First-principles data

At the ωB97M-V/SMD//B3LYP-D4 level, the reaction of H₃PO₄ with YCl₂(H₂O)–OY(OH)₂(H₂O) (model compound for Y₂O₃) that cleaves the Y–O linkage in aqueous solution (3 further explicit waters, etchant at 1 mol/L, an alternative to the lowest path found, a path on which the metal first binds the new group) (remark: this method missed its lab check; the metal has fewer neighbors than in many solids, so may react far more easily than its film; the metal may hold too few waters; ωB97M-V's barriers on metals are below measured ones; forms with a further bridge, which can be much lower, were left out) shows a Δ‡G at 25 °C (greatest increase from the reactants or any preceding local minimum) of 54.0 kJ/mol.

At the r²SCAN+rVV10 level, the etch step *Y + *OH + HF(g) + HF(g) → *Y-F + HF(g) + H2O(g) (HF turning OH into H2O, with a second HF as the proton's relay) on hydroxylated bixbyite Y2O3(111), with 3.1 bridging OH per nm² (1.94 nm² cell) shows a ZPE(separated products) − ZPE(separated reactants) of 0.02 eV.

According to TASK on r²SCAN geometries, α-Ga2O3 (R-3c) with H on 1.04% of the O sites (6.5×10²⁰ cm⁻³) (periodic array of neutral dopants, at the undoped r2SCAN lattice, no spin-orbit coupling) (remark: the same calculation in HSE06 missed its lab check; the Fermi level is uncertain) has a Fermi level position with respect to the valence band edge (EF − Ev) of 5.376 eV.

According to HSE06 on r²SCAN geometries, the nearest metal to an H on metal at an O vacancy holding one H (charge -1; with two electrons trapped on metals) in amorphous 4:1:1 indium-gallium-zinc oxide (remark: such values missed their lab check; a learned potential made the glass; most sites may ionize in a larger cell; some sites aren't minima in HSE06; most sites are probably less stable than at charge +1) has a gallium-71 quadrupolar coupling magnitude C_Q averaged across 4 sites where the atom is gallium of 17.1 MHz, a minimum absolute ⁷¹Ga quadrupolar coupling constant C_Q among 4 sites where that atom is Ga of 9.1 MHz, a maximum magnitude of C_Q(⁷¹Ga) over 4 such Ga sites of 30.5 MHz and a std. dev. (1σ) of abs(C_Q) for ⁷¹Ga over 4 sites where the atom is Ga of 10.1 MHz.

At the rev-vdW-DF2 level, the surface reaction Ti(CH₃CH(CH₃)O)4(a) → Ti(CH₃CH(CH₃)O)3(a) + CH₃CH(CH₃)O(a) on Si-terminated C54-TiSi₂(111) with a preadsorbed I density of 4.4 nm⁻² (1.82 nm² cell) (remark: this method missed its lab check on clean surfaces' barriers; the surface itself rearranges; the layer rearranges into a higher form than its reference, and a lower one may exist; only an estimate, as no saddle converged; it binds differently on the clean surface) shows a change in transition-state energy from the clean surface, with both energies relative to the gas of 0.49 eV.

At the optB86b-vdW on r²SCAN geometries level, vacancy-mediated lithium diffusion in Ni₂Al₃ (P3̄m1, No. 164) (on Ni's site, paired with a vacancy of Ni) (remark: the same calculation in r2SCAN missed its lab check; the whole cell distorts, so it may depend on the cell's size) shows a diffusion activation energy at constant vacancy concentration of 2.33 eV.

According to HSE06 ΔSCF on r²SCAN+rVV10 geometries, a C atom (bonded to H and 2 C; one of 2 alike) of intact adsorbed pyridine on bare 4H-SiC(11-20) (coverage 0.93 per nm²) (remark: not checked against measurements) has a ΔBE(C 1s) relative to C bonded to H and 2 C in gas-phase pyridine, 2-atom average of -1.67 eV.

At the ωB97X-D3(BJ) level, gaseous Ni(OH)(hfac)⁻ (doublet, anion of: (hexafluoroacetylacetonato)(hydroxo)nickel) shows a Hirshfeld charge of the nickel atom of 0.03 e, a Hirshfeld charge on the OH ligand of -0.43 e, a Hirshfeld charge of the hexafluoroacetylacetonato ligand of -0.60 e, a Ni Hirshfeld spin population of 0.95, an unpaired spin population on the hydroxyl ligand from Hirshfeld analysis of 0.05 and a spin population on the hfacac ligand (Hirshfeld) of 0.00.

According to rev-vdW-DF2 with HSE06 band edges, cobalt on the cadmium site in zinc-blende cadmium(II) telluride (with the pure elements as reservoirs) (remark: not checked against measurements) has a ΔHf (EF = E_VBM + Eg/2) of 1.55 eV and a most stable charge state with the Fermi level at midgap of 0.00 e.

At the r²SCAN with half a core hole level, an O atom (neighbours Zn at 1.88 Å (which has 4 O), Zn at 1.93 Å (4 O), In at 2.07 Å (5 O); 3.32 Å from the defect) at an O vacancy (charge 0; the missing O was bonded to 3 In; nearest metals In at 1.8 Å, In at 1.9 Å, In at 2.3 Å, Zn at 3.1 Å and Zn at 3.2 Å) in a-InZnO (In:Zn = 1:5) (1 eV broadening, energy scale calibrated to ZnO's measured peak) (remark: such values missed their lab check; a learned potential made the glass) shows an O K-edge onset energy (σ = 0.25 Mb) of 530.08 eV, a centre of gravity of the oxygen K-edge X-ray absorption spectrum over 528–548 eV of 538.72 eV, an O K-edge XAS peak position (1st of 5 peaks) of 530.7 eV, a hν at the 2nd of 5 O K-edge absorption maxima of 533.7 eV, an E_peak (O K-edge absorption, peak 3 of 5) of 536.5 eV and an oxygen K-edge absorption peak energy (4th of 5 peaks) of 541.3 eV.

According to transition-state theory on rev-vdW-DF2//r²SCAN+rVV10, the etch step (*O)2SiCl2 + HF(g) → (*O)SiCl2F + *OH (HF breaking the Si-O back bond; once the site has reacted with 1 HCl) on α-cristobalite SiO2(101) with 4.9 Cl per nm² (1.63 nm² cell) (remark: r2SCAN+rVV10 missed its lab check on barriers) has a log base 10 of the number of barrier crossings per second per open site from the gas at 25 °C and 1 Torr of -15.5, a log base 10 of the number of barrier crossings per second per open site from the gas at 250 °C and 1 Torr of -8.0, a log base 10 of the number of barrier crossings per second per open site from the gas at 600 °C and 1 Torr of -3.9, a log10 of the rate constant in s⁻¹ for reaction from the adsorbed state at 25 °C of -8.9 and a log10 of the rate constant in s⁻¹ for reaction from the adsorbed state at 250 °C of -0.3.

According to r²SCAN ΔSCF, an O atom (neighbours Ga at 1.82 Å (which has 4 O), Zn at 1.90 Å (4 O), In at 2.21 Å (6 O), In at 2.63 Å (6 O)) in amorphous 2:1:3 indium-gallium-zinc oxide (defect-free, quenched sample 3) (remark: not checked against measurements; a learned potential made the glass) has an O 1s chemical shift in binding energy, referenced to the average of all O sites in the defect-free film of 0.26 eV.

According to PBEsol, randomly distributed Nb_Al substitutional defects in aluminium (Al) (Fm3̄m, No. 225) (5.8 per 100 lattice sites) has an electronic density of states at the Fermi energy, N(EF) of 0.42 states/(eV atom).

According to ωB97X-D3(BJ), the product complex of the gas-phase silylation Sc(Me-amd)3 + SiH4 → Sc(Me-amd)2(SiH3) + HMe-amd (singlet; HMe-amd: N,N'-dimethylacetamidine, Me-amd: N,N'-dimethylacetamidinate) has a S − S(separated reactants) at 298 K and 1 bar of -139.0 J/(mol K) and a Hirshfeld partial charge summed over the first reactant's atoms of 0.28 e.

According to ωB97M-V//r²SCAN+rVV10, the reaction Hf(HCOO)3* + F* + HCOOH(g) → Hf(HCOO)4* + HF(g) at the added Hf atom (originally bonded to 6 F) on (100) HfF₄ with one additional HfF₄ unit (1.52 nm² cell) (remark: not checked against measurements) has a reaction energy of the ligand uptake step of 0.23 eV.

At the r²SCAN + T-matrix and Boltzmann transport level, arsenic on the gallium site in IGZO (ZnInGaO₄) (R3m, No. 160) (ordered model, neutral, 1e20 defects/cm³) (remark: this method missed its lab check; the real, disordered material conducts heat much less well; rough, as an atom is too loosely held to be harmonic) shows a ⟨τph-def⁻¹⟩ at 0.5 THz of 0.088 ns⁻¹, a ⟨τph-def⁻¹⟩ at 1 THz of 2.2 ns⁻¹ and a ⟨τph-def⁻¹⟩ at 1.5 THz of 40 ns⁻¹.

According to optB86b-vdW on r²SCAN geometries, vacancy-mediated platinum diffusion in Ru₂Al₃ (I4/mmm, No. 139) (starting from Pt on Al's site and a vacancy of Al, whose lowest pair has Pt moved to Ru's site) (remark: not checked against measurements; an upper bound; activation energies built on it missed their lab check) has an in-plane migration barrier, (001) plane of 1.35 eV, an upper-bound activation energy for migration in three dimensions of 2.76 eV and a highest saddle-point energy for solute jumps, relative to the most stable solute–vacancy pair of 0.50 eV.

According to r2SCAN, an O atom (bonded to 3 Ga at 1.84 to 1.87 Å) in non-crystalline Ga₂O₃ (defect-free, quenched sample 8) (remark: such values missed their lab check; a learned potential made the glass) has a ¹⁷O NMR quadrupolar coupling parameter C_Q of 4.00 MHz and an EFG asymmetry parameter η of 0.21.

At the r²SCAN+rVV10 level, the reaction 1/2 H2(g) → H(surface) on H/Si₀.₅Ge₀.₅(100)-p(2×2) (buckled dimers) at 4.9 H nm⁻², from the clean surface (1.23 nm² cell) (remark: this method missed its lab check on metals; one random arrangement of the alloy) shows an avg. reaction energy, zero to current coverage of -0.84 eV and a mean ΔE_rxn from 3.3 nm⁻² up to this coverage of -0.86 eV.

According to HSE06, Al on Ge's site next to S on Ge's site in diamond-cubic Ge (Fd-3m) (net spin 0 μB at charge +1 and 1 μB at charge 0) (remark: depends on the cell's size; such barriers missed their lab check, and real ones can be far lower) has a nonradiative electron capture barrier in the Marcus approximation, charge state +1 before capture of 0.26 eV, a hole capture barrier Eb (classical, CCD, initial charge state q = 0) of 1.05 eV and a Marcus barrier for hole capture in charge state 0 of 1.58 eV.

At the r²SCAN+rVV10 level, the etch reaction CaF2(s) + 2 HCOOH(g) → Ca(HCOO)2(g) + 2 HF(g) of solid CaF₂ (Fm-3m) shows an energy of the overall reaction per atom removed of 3.77 eV.

At the r2SCAN level, an O vacancy with added 2 H near the interface of SiO2 on Si(001) (model 2) (0.2 Å into the amorphous SiO2 from interface 1) (remark: one site in one model; this method missed its lab check) shows a Si-H bond distance, charge state 0 of 1.460 Å, a Si-H stretch harmonic vibrational frequency in the 0 charge state of 2329 cm-1, an anharmonic Si-H stretch LVM frequency, charge state 0 of 2261 cm-1, a harmonic Si-D stretch wavenumber at charge state 0 of 1676 cm-1 and an anharmonic Si-D stretch wavenumber at charge state 0 of 1641 cm-1.

According to binary-encounter-Bethe (BEB) theory on G0W0 levels//ωB97X-D3(BJ), gaseous In(allyl)2 (name: bis(allyl)indium) (remark: this method missed its lab check) has a peak electron-impact TICS of 21.8 Å².

At the LC-ωPBE-D3(BJ)/SMD//B3LYP-D4 level, aqueous-phase Si–N bond cleavage by H2O in the silicon nitride model cluster Si(OH)₃-NHSi(NH₂)₃ (3 further explicit waters, in pure water, associative path) (remark: this method missed its lab check; the change with temperature is unreliable; ωB97M-V's Si-N barriers are far below those from measured etch rates) shows a log10 of the Eyring rate constant per bond (s⁻¹) in pure water at 80 °C of 0.8 and a log10 of the Eyring rate constant per bond (s⁻¹) in pure water at 160 °C of 1.5.

According to HSE06, tungsten at an interstitial site in B-niobia (with the pure elements as reservoirs) (remark: a lower state may be missing; the guest may have taken a host atom's site; a hybrid suits this metal reservoir poorly; not checked against measurements) has a formation energy in the +5 charge state with the Fermi level at the valence band maximum of -14.67 eV and a formation energy in the +4 charge state with the Fermi level at the valence band maximum of -11.84 eV.

At the r2SCAN level, B on Si's site next to N on O's site in Si2N2O (Cmc21) (in its lowest form at each charge) (remark: not checked against measurements) shows an acceptor level (0/1−) above Ev of 1.27 eV, a pressure dependence of the (0/-1) level above EV, d(ET − EV)/dP of 19 meV/GPa and a linear pressure coefficient of E_CBM − ε(0/-1) of 48 meV/GPa.

At the r2SCAN level, the magnesium–silicon complex (Mg_Si–Si_N) in beta-trisilicon tetranitride (on the N site with 3 Si neighbours at a mean 1.73 Å, net spin 0 μB at charge +1 and 1 μB at charge 0) shows a configuration-coordinate difference ΔQ between the q = +1 and q = 0 equilibrium geometries of 2.13 amu^½ Å and a largest atomic displacement between the +1 and 0 charge states of 0.26 Å.

According to LAK on r²SCAN geometries, an O atom (bonded to 3 In; 3.17 Å from the defect) at an O vacancy holding one H (charge -1; as H on metal; the missing O was bonded to 2 In, 1 Ga and 1 Zn; nearest metals Ga at 2.1 Å, In at 2.1 Å, Zn at 2.5 Å, In at 2.5 Å and In at 3.6 Å) in amorphous 3:2:1 indium-gallium-zinc oxide (remark: such values missed their lab check; a learned potential made the glass; metals trap two of the electrons, and in HSE06 such forms are almost never as stable as charge +1; includes a lasting rearrangement of the glass) has a ¹⁷O NMR quadrupolar coupling parameter C_Q of 4.03 MHz.

At the DD-PBE0 on HSE06 geometries level, Cu on Zn's site next to S on O's site in wurtzite ZnO (P63mc) (charge +1, spin 1, about Cs symmetry, nucleus: O with 1 Cu at 1.88 Å and 3 Zn at 1.98 to 2.02 Å, 1.88 Å from the atom with the most spin, mean of 2 alike) shows an isotropic ¹⁷O HFCC of -13.9 MHz, a uniaxial hyperfine constant b of the oxygen-17 nucleus (A∥ = a + 2b) of -9.40 MHz, an e²qQ/h for ¹⁷O of -1.75 MHz and a spin density integrated over the atom's Voronoi cell of 0.153 electrons.

According to r²SCAN+rVV10 + harmonic transition-state theory on rescaled r²SCAN geometries and vibrations, sulfur diffusing interstitially in niobium trialuminide (NbAl₃) (I4/mmm, No. 139) (in the slowest direction, nearly isotropic) (remark: not checked against measurements; most of the impurity would be trapped at vacancies, so a measured diffusivity would be lower; reaching this path from the most stable site may cost more) has a base-10 logarithm of the diffusivity D (m²/s) at 100 °C of -21.2, a base-10 logarithm of the diffusivity D (m²/s) at 400 °C of -14.1, a base-10 logarithm of the diffusivity D (m²/s) at 800 °C of -10.8, an apparent activation energy of the diffusion coefficient at 400 °C of 1.18 eV and a log₁₀ of the diffusivity prefactor in m²/s at 400 °C of -5.2.

According to ωB97M-V with measured sublimation enthalpies, the reaction W((CH3)3CN)2(N(CH3)2)2(g) + 2 (CH3)2NNH2(g) → W(s) + 4 HN(CH3)2(g) + 3 CH3NCH2(g) + CH3CN(g) (remark: this method missed its lab check) has a ΔH_298K for the reaction of 2.24 eV.

According to ωB97M-V/SMD//B3LYP-D4, the aqueous cleavage of the W-O bond of WO2(OH)-OWO2OH (a cluster model of WO3) by H3PO4 (4 further explicit waters, etchant at 1 mol/L, a path on which the metal first binds the new group) (remark: this method missed its lab check; includes the metal's uptake of water; the metal may hold too few waters; forms with a further bridge, which can be much lower, were left out) has a ΔG‡ of TS4 (W–O bond scission) measured from the separated reactants at 25 °C of -11.8 kJ/mol and a G_rel of the product complex (25 °C, reference: infinitely separated reactants) of -35.1 kJ/mol.